[rev-vdW-DF2//r2SCAN+rVV10] bare W(110), HfCl4 adsorbed on a full inhibitor layer of phenylphosphonic acid (bound by PhPO3H2 → PC6H6O3* + ½ H2; 2.0 per nm²), less one molecule per cell,, 1.48 nm² cell (remark: not checked against measurements): molecular adsorption energy (negative if bound) = -2.73 eV
[r2SCAN+rVV10] Ru(0001), with a quarter layer of O in hcp hollows (2×2), tetrakis(dimethylamido)hafnium adsorbed on a full inhibitor layer of aniline (bound by aniline → C6H6N* + ½ H2; 4.0 per nm²), less one molecule per cell,, 1.76 nm² cell (remark: not checked against measurements): molecular adsorption energy (negative if bound) = -1.18 eV
[rev-vdW-DF2//r2SCAN+rVV10] TiN(100) (clean surface), trimethylgallium adsorbed on a full inhibitor layer of butanethiol (bound by BuSH → C4H9S* + ½ H2; 5.6 per nm²), in-plane cell area 1.78 nm² (remark: not checked against measurements; its electronic state is in doubt; the reference layer relaxed to a lower form): molecular adsorption energy (negative if bound) = -0.32 eV
[r2SCAN+rVV10] β-Si3N4(0001) surface terminated with 6.0 OH nm⁻² and 6.0 NH nm⁻², bis(ethylbenzene)molybdenum adsorbed, in-plane cell area 1.50 nm² (remark: not checked against measurements; the slab has a lower form): molecular adsorption energy (negative if bound) = -0.93 eV
[optB88-vdW//r2SCAN+rVV10] a-HfO2 with a surface OH coverage of 6.7 per nm², tetrakis(dimethylamido)hafnium adsorbed on a full inhibitor layer of imidazole (bound by imidazole + OH* → C3H3N2* + H2O; 3.3 per nm²), less one molecule per cell,, in-plane cell area 1.19 nm² (remark: not checked against measurements; a better pose may have been missed; one patch of a glass that a learned potential made): molecular adsorption energy (negative if bound) = -1.53 eV
[r2SCAN+rVV10] bare Cu(111), trihydrido(trimethylamine)aluminium adsorbed on a full inhibitor layer of aniline (bound by aniline → C6H6N* + ½ H2; 5.4 per nm²), 1.48 nm² cell (remark: not checked against measurements): molecular adsorption energy (negative if bound) = -0.30 eV
[r2SCAN+rVV10] amorphous WO3 with 4.1 OH per nm² (a model of tungsten's native oxide), carrying the product of O-H* + Mo(cht)(CO)3 → O-Mo(CO)3(cht·H)*, H2 adsorbed, in-plane cell area 1.46 nm² (remark: not checked against measurements; one patch of a glass that a learned potential made; the precursor's own reaction is doubtful): molecular adsorption energy (negative if bound) = -0.10 eV
[r2SCAN+rVV10] bare platinum(111), HfCl4 adsorbed on a full inhibitor layer of pyridine (bound by pyridine → C5H4N* + ½ H2; 4.2 per nm²), in-plane cell area 1.67 nm² (remark: not checked against measurements): molecular adsorption energy (negative if bound) = -0.60 eV
[optB88-vdW//r2SCAN+rVV10] pristine cubic TaN(100), distorted, tetrakis(dimethylamido)hafnium adsorbed on a full inhibitor layer of (dimethylamino)trimethylsilane (bound by SiMe3(NMe2) → SiC5H14N* + ½ H2; 1.9 per nm²), less one molecule per cell,, in-plane cell area 1.54 nm² (remark: not checked against measurements; its electronic state is in doubt; the ideal slab's distortion is peculiar to this cell): molecular adsorption energy (negative if bound) = -1.48 eV
[optB88-vdW//r2SCAN+rVV10] a-Al2O3 with a surface OH coverage of 7.2 per nm², MoCl5 adsorbed on a full inhibitor layer of benzoic acid (bound by PhCOOH + OH* → C7H5O2* + H2O; 4.5 per nm²), in-plane cell area 1.11 nm² (remark: not checked against measurements; one patch of a glass that a learned potential made; the slab has a lower form): molecular adsorption energy (negative if bound) = -0.69 eV
[r2SCAN+rVV10] a-SiO2 with a surface OH coverage of 4.1 per nm², H2 adsorbed on a full inhibitor layer of (dimethylamino)dimethyl(octyl)silane (bound by SiMe2(nOct)(NMe2) + H* → SiC10H23* + C2H7N; 2.8 per nm²), in-plane cell area 1.45 nm² (remark: this method missed its lab check on layers' densities and losses; one patch of a glass that a learned potential made; the reference surface relaxed to a lower form; the slab has a lower form): molecular adsorption energy (negative if bound) = -0.05 eV
[rev-vdW-DF2//r2SCAN+rVV10] Si(100)-(2×1), with one H on each dimer atom, bis(cyclopentadienyl)nickel adsorbed, 1.18 nm² cell (remark: not checked against measurements): molecular adsorption energy (negative if bound) = -0.48 eV